DFT results

1. ordered Na0.5Li0.5TaS2 (space group P-3m1, no. 164): HSE06 hybrid DFT E_f -1.39 eV/atom